Simulation summary

K6PbO5 (I4mm) by r2SCAN shifted to the HSE06 gap => direct absorption onset at α = 1 μm⁻¹ 3.14 eV, calculated E_onset − Eg 0.37 eV, direct absorption onset at α = 10 μm⁻¹ 3.56 eV, direct-transition absorption coefficient α(589 nm) 0.00 per μm, ideal solar cell efficiency for a 0.5 μm thick absorber with direct absorption only 2.8 %
ditellurium bromide (Te2Br) (Pnma, #62) by r2SCAN+rVV10 => shear modulus 11.9 GPa, E 30.3 GPa, ν 0.27, density 5.56 g/cm³, bulk modulus 19.9 GPa, elastic anisotropy (universal index) 1.8; vs measured: density = 5.8 g/cm³ (single crystal, X-ray density, X-ray diffraction)
YPt2Cu3 (Imm2) by r²SCAN => calculated energy gap 0.0 eV
BaErFe4O7 (C2, #5) by r2SCAN+U => density 6.00 g/cm³
TaNb2W (P2/m) by r²SCAN => hyperbolic window width 0.00 eV, mean interband ε″ (800–2500 nm) 23
BaSnP (P4/nmm, #129) by r2SCAN+rVV10 => total DOS at the Fermi energy calculated with SOC 0.34 per eV per atom
Nb6P2N (C2/m) by r²SCAN => (ρλ)_max (worst transport axis) 16.8 ×10⁻¹⁶ Ω m²
Fr4US5 (I4) by r2SCAN+rVV10 => francium electric field gradient (Vzz) -14.3 ×10²¹ V/m², EFG asymmetry parameter η at the Fr site 0.84, uranium electric field gradient (Vzz) 61.9 ×10²¹ V/m², EFG asymmetry parameter η at the U site 0.00